DFT results

Formula & Method & Remark & Ni-O bond length in the transition state (breaking bond) [Å] & abs(ν_imag) at the TS, rigid slab [cm^-1] & Total net Bader charge of the adsorbed species in the TS geometry [e] & Zero-point energy correction to the forward activation energy [eV] \\
\hline
reaction Ni(NO)* → Ni* + NO* on Ni-terminated δ-Ni2Si(100) (axes b < a < c) & rev-vdW-DF2 & an earlier saddle may be higher & 2.51 & 95 & -0.35 & -0.02 \\